First-principles data

SnGeN2 in Ima2, no. 46; PET-OMAD-S (machine-learned potential); ΔEf: -0.03 eV per atom